{"formula": "Ru₂Al₃", "sg": "I4/mmm", "case": "Brᵢ diffusion, in the slowest direction, along [001]", "xc": "RPBE + harmonic transition-state theory on rescaled r2SCAN geometries and vibrations", "remark": "not checked against measurements; the small cell strains the interstitial, raising its energy; the small cell strains the saddle, raising its energy; most of the impurity would be trapped at vacancies, so a measured diffusivity would be lower; reaching this path from the most stable site may cost more", "log10 diffusivity (m²/s, T = 100 °C)": -43.7, "log10 diffusivity (m²/s, T = 400 °C)": -26.7, "log10 diffusivity (m²/s, T = 800 °C)": -18.9, "effective activation energy of diffusivity, −kB d(ln D)/d(1/T), at 400 °C [eV]": 2.81, "log₁₀[D₀/(m² s⁻¹)] at 400 °C": -5.6}
{"formula": "cubic diamond (C)", "case": "point defect Zn(C), charge 0, spin 1, about C2v symmetry, nucleus: C with 4 C at 1.50 to 1.56 Å, 1.5 Å from the atom with the most spin, mean of 2 alike", "xc": "r2SCAN on HSE06 geometries", "remark": "in a test radical the isotropic part was over 25% off the all-electron value", "A_iso(¹³C) [MHz]": -5.34, "axial component b of the carbon-13 hyperfine tensor (A∥ = a + 2b) [MHz]": 1.36}
{"formula": "OH adsorbed on the β-Si₃N₄(0001) surface bearing 6.0 Cl and 6.0 NH groups per nm²", "case": "coverage 0.67 per nm², intact", "xc": "r2SCAN+rVV10", "remark": "not checked against measurements; at best metastable, as a reacted form is lower in r2SCAN+rVV10", "adsorption energy (negative if bound) [eV]": -0.38}
{"formula": "P substituted for Si at the coincidence interface of tetragonal MoSi₂(110) and the Ti(0001) surface", "case": "substituting on the most compressed Si site, one solute atom per 0.71 nm², matched at 4:9 surface cells, rotated by 0.1°, Ti strained by 2.8% and 2.5%", "xc": "r2SCAN meta-GGA", "remark": "not checked against measurements; an idealized interface, with no sites tried inside the Ti; a lower structure may exist; a lower, rearranged form isn't counted", "segregation energy relative to a substitutional site in bulk MoSi₂ (negative = favorable segregation) [eV]": -0.84}
{"formula": "bare monoclinic HfO2(001)", "case": "ordered monolayer of the phosphonic acid C7H9O3P (R-PO(OH)2 → RPO3H* + H*, R = benzyl, H* on a surface anion), 3.79 molecules per nm², 2 per cell", "xc": "optB88-vdW on rev-vdW-DF2 geometries", "remark": "this kind of calculation missed its lab check; such changes were mostly too negative; the surface may rebuild to a lower form; includes a rearrangement of the surface", "vacuum level shift ΔE_vac on coating, excluding band bending [eV]": -1.52}
{"formula": "Ta at the coincidence interface of Ir(111) with Ta-terminated WC-type TaN(0001)", "case": "one solute atom per 1.02 nm², matched at 16:13 surface cells, rotated by 13.9°, TaN strained by 2.7% and 2.7%", "xc": "r2SCAN meta-GGA", "remark": "this method missed its lab check; an idealized interface, with no sites tried inside the TaN; the host has moments that may be an artifact; the conductor would break within itself first", "Rice-Wang embrittlement energy per solute atom, signed negative for embrittlers and positive for cohesion enhancers, solute ending up on the Ir fracture surface [eV]": -0.38, "W_sep(segregated) − W_sep(clean), solute on the Ir free surface [J/m²]": -0.06}
{"formula": "bixbyite In2O3", "sg": "Ia-3", "case": "Mg on In's site next to a vacancy of In, in its lowest form at each charge", "xc": "r2SCAN meta-GGA", "remark": "the pair may not be bound; its two charges lie on unlike sites or axes; one charge would lose its carrier to a band; not checked against measurements", "E(-/3-) - E_VBM [eV]": 1.72, "d(ET − EV)/dp, -1/-3 level [meV/GPa]": 20, "linear pressure coefficient of E_CBM − ε(-1/-3) [meV/GPa]": 14}
{"formula": "aqueous-phase reaction of F⁻ with Si(SiH₃)(OH)₂-SiH₃ (Si cluster model) that breaks the Si-Si bond", "case": "4 further explicit waters, etchant at 1 mol/L, associative path", "xc": "ωB97M-V/SMD//B3LYP-D4", "remark": "this method missed its lab check; the change with temperature is unreliable", "Gibbs free energy of activation ΔG‡ at 80 °C for the greatest climb from the reactants or any previously reached minimum [kJ/mol]": 49.6, "decadic logarithm of the Eyring–Polanyi rate per bond in s⁻¹ at 80 °C with etchant at 1 mol dm⁻³": 5.5}
{"formula": "outward migration of oxygen at the Al/Rh-terminated (110) surface of RhAl", "case": "1.3 O atoms/nm², from its most stable site 2.15 to 4.3 Å deep to that up to 2.15 Å deep", "xc": "r2SCAN+rVV10 on rescaled rev-vdW-DF2 geometries", "remark": "not checked against measurements", "overall energy barrier without zero-point correction [eV]": 0.23}
{"formula": "α-quartz GeO₂", "sg": "P3₁21", "case": "point defect Mn(Ge)", "xc": "r2SCAN with HSE06 band edges", "remark": "this method missed its lab check on levels", "ZPL energy for electron capture by the +1 charge state [eV]": 3.02, "lattice relaxation energy for electron capture by the +1 charge state [eV]": 1.16, "average vibrational quantum for electron capture by a centre of charge +1 [meV]": 90, "classical NMP barrier (e⁻ capture, initial charge state +1) [eV]": 0.75, "full width at half maximum of the emission band at room temperature for electron capture at charge +1 [eV]": 0.78}
{"formula": "AlN(101̄0) surface with each top-layer Al capped by one OH and each top-layer N by one H", "case": "band of the Al-O stretch of OH bonded to Al (mixed with the bend of OH bonded to Al; 3 modes per cell) at the reacting site before the step O-H* + SiMe3(NMe2) → O-SiMe3* + HNMe2, 0.9 nm² cell", "xc": "r2SCAN+rVV10", "harmonic wavenumber of the lowest mode in the band [cm^-1]": 760, "highest harmonic frequency in the band [cm^-1]": 787}
{"formula": "gaseous Ir(MeCp)2", "case": "name: bis(methylcyclopentadienyl)iridium", "xc": "G0W0@ωB97X-D3(BJ)//ωB97X-D3(BJ)", "remark": "not checked against measurements", "vertical ionization energy from occupied level 13 (counted from the HOMO, degenerate levels as one) [eV]": 10.5, "vertical ionization energy from occupied level 14 (counted from the HOMO, degenerate levels as one) [eV]": 12.1, "vertical ionization energy from occupied level 15 (counted from the HOMO, degenerate levels as one) [eV]": 12.3, "vertical ionization energy from occupied level 16 (counted from the HOMO, degenerate levels as one) [eV]": 12.7, "vertical ionization energy from occupied level 17 (counted from the HOMO, degenerate levels as one) [eV]": 13.2, "vertical ionization energy from occupied level 18 (counted from the HOMO, degenerate levels as one) [eV]": 13.5}
{"formula": "amorphous oxide with a metal composition of In:Ga:Zn = 1:4:1", "case": "O atom (bonded to 1 In and 2 Ga; 3.49 Å from the defect) at an O vacancy (charge 0; the missing O was bonded to 3 Ga; nearest metals Ga at 1.4 Å, Ga at 1.7 Å, Ga at 2.4 Å, Ga at 3.5 Å and In at 3.6 Å)", "xc": "HSE06 on r2SCAN geometries", "remark": "such values missed their lab check; a learned potential made the glass", "electric quadrupole coupling constant C_Q of the O-17 nucleus [MHz]": 4.19}
{"formula": "antimony-doped 2H-WS₂ (P63/mmc) at a doping concentration of 2.3×10²¹ cm⁻³ (6.25% of S sites)", "case": "bulk layered crystal, periodic array of neutral dopants, at the undoped r2SCAN+rVV10 lattice, no spin-orbit coupling", "xc": "TASK on r2SCAN+rVV10 geometries", "remark": "not checked against measurements; its carriers are neither clearly free nor bound", "energy shift of the top of the valence band on doping, with the cores of the host atoms lined up [eV]": 0.201, "spectral weight retained by the valence band edge [%]": 92, "proportion of the VBM wavefunction residing on Sb [%]": 4.1, "VBM exchange splitting ΔEex (minority − majority) [eV]": 0.056, "CBM energy of the doped crystal relative to the pristine CBM, after alignment at the host cores [eV]": -0.001, "unfolded weight at the conduction band edge Ec [%]": 90}
{"formula": "Sb substituting for Si at the coincidence interface of tetragonal MoSi₂(110) with N-terminated TiN(111)", "case": "one solute atom per 0.71 nm², matched at 4:9 surface cells, rotated by 0.1°, TiN strained by 0.9% and 0.6%", "xc": "DFT (PBEsol)", "remark": "not checked against measurements; an idealized interface, with no sites tried inside the TiN", "lowest segregation energy, referenced to a substitutional site in bulk MoSi₂ (negative values favour segregation) [eV]": -1.72}
{"formula": "bare Al(111)", "case": "Cl atom (in Cl5Si2; bonded to Si, and to Al of the surface) of reacted Si2Cl6 (split into Cl5Si2 (on Al) and Cl (on Al)), coverage 0.91 per nm²", "xc": "PBEsol ΔSCF on r2SCAN+rVV10 geometries", "remark": "not checked against measurements; other products may be lower", "BE(Cl 2p3/2) + Φ(adsorbate-free surface) − BE(Cl 2p3/2, Cl bonded to Si in Si₂Cl₆ gas) [eV]": -2.91}
{"formula": "nitrogen on the oxygen site near the interface of a-HfO₂ on a-InGaZn₄O₇", "case": "2.9 Å into the amorphous InGaZn4O7 from interface 2, at a site bonded to 1 Ga + 3 Zn", "xc": "HSE06 hybrid DFT", "remark": "one site in one model; includes a wider rearrangement of the stack; not converged with the cell's size; its depth differs with its charge; this method missed its lab check", "+5/+4 trap level above the valence band edge of amorphous InGaZn₄O₇ [eV]": 1.04, "EC − Et (+5/+4, a-InGaZn₄O₇) [eV]": 1.43, "+5/+4 trap level above the valence band edge of amorphous HfO₂ [eV]": 1.07, "EC − Et (+5/+4, a-HfO₂) [eV]": 4.49}
{"formula": "amorphous LaAlO3", "case": "reaction La-O + H2 → La-H + H-O of one molecule with one La-O bond, at one 2.5 Å bond picked as typical, with the attacked La bonded to 8 O, and the leaving O to 1 Al and 3 La at angles of 92°, 98° and 104° to the bond", "xc": "transition-state theory on r2SCAN+rVV10", "remark": "not checked against measurements; a learned potential made the glass; other bonds change too; includes the molecule's move from another atom, where it may react more easily; leaves out any barrier to the bond's final parting; no tunnelling or back reaction", "log10(A/s⁻¹) at 25 °C (ZPE term included in A)": 13.1, "log10(A/s⁻¹) at 400 °C (ZPE term included in A)": 13.0, "log10(A/s⁻¹) at 900 °C (ZPE term included in A)": 12.9}
{"formula": "a-MgSiO₃", "case": "reaction Mg-O + NH3 → Mg-NH2 + H-O of one molecule with one Mg-O bond, at one 1.97 Å bond picked for a low transition state, with the attacked Mg bonded to 4 O, and the leaving O to 1 Si and 2 Mg at angles of 91° and 141° to the bond", "xc": "transition-state theory on r2SCAN+rVV10", "remark": "not checked against measurements; a learned potential made the glass; other bonds change too; the attacked bond doesn't fully break; no tunnelling or back reaction", "log10(A/s⁻¹) at 25 °C (ZPE term included in A)": 13.5, "log10(A/s⁻¹) at 400 °C (ZPE term included in A)": 13.2, "log10(A/s⁻¹) at 900 °C (ZPE term included in A)": 13.2}
{"formula": "cyclo-C(CH₂CH₃)CH(O)CHCHCH adsorbed on Rh(100)", "xc": "RPBE//rev-vdW-DF2", "remark": "the same calculation in rev-vdW-DF2 missed its lab check", "reaction energy to form it from the gases CH₄, H₂O and H₂ [eV]": 8.24}
{"formula": "dissociation of adsorbed HCl into Cl* and H* on Mo(321) at a Cl precoverage of 7.2 nm⁻²", "case": "1.11 nm² cell", "xc": "RPBE//rev-vdW-DF2", "remark": "the saddle has no imaginary mode on a rigid slab; any barrier to entering the layer is left out; the saddle is mainly another motion than the bond's breaking", "TS energy vs. gas-phase reactant [eV]": 0.26}
{"formula": "SiH3Cl adsorbed on Si-terminated TaSi2(10-12) precovered with 7.9 Br per nm²", "case": "1.53 nm² cell", "xc": "r2SCAN+rVV10//rev-vdW-DF2", "remark": "the same calculation in rev-vdW-DF2 missed its lab check on clean surfaces; the surface itself rearranges; an adsorbed state may be short-lived; it may split as it lands; the layer has a lower arrangement that the search missed; may include a further rebuilding of the surface; it binds differently on the clean surface", "change in adsorption energy relative to the clean surface (positive = weaker binding) [eV]": 0.76}
{"formula": "Ni2Si", "sg": "Pnma", "case": "Br trapped at a vacancy of Si, Br next to 10 Ni", "xc": "RPBE on rescaled r2SCAN geometries", "remark": "not checked against measurements; the whole cell distorts with the interstitial, so it may depend much on the cell's size; the small cell strains the interstitial, raising its energy", "Eb of interstitial Br to the vacancy (no ZPE, Eb > 0 for attraction) [eV]": 4.53, "Eb(Br–vacancy) for interstitial Br (positive = bound, incl. r²SCAN ZPE) [eV]": 4.53}
{"formula": "aqueous HF₂⁻ etching of the Si–Si bond in Si(NH₂)₃-SiH₃, a cluster model of Si-rich nitride", "case": "3 further explicit waters, etchant at 1 mol/L, associative path", "xc": "ωB97M-V/C-PCM//B3LYP-D4", "remark": "this method missed its lab check", "relative Gibbs energy of the pre-reactive complex (25 °C, separated reactants as zero) [kJ/mol]": 40.3, "free energy of the Si–F bond-forming transition state TS1 relative to the isolated reactants at 25 °C [kJ/mol]": 49.6, "Gibbs energy change from the separated reactants to the first intermediate (adduct) at 25 °C [kJ/mol]": -9.8, "Gibbs energy of the Si–F bond-forming transition state (TS2) at 25 °C measured from the reactants at infinite separation [kJ/mol]": 54.2, "free energy of intermediate 2 (an adduct) with respect to the isolated reactants at 25 °C [kJ/mol]": 16.6, "G(TS3) − G(separated reactants), Si–Si breaks, 25 °C [kJ/mol]": 33.9}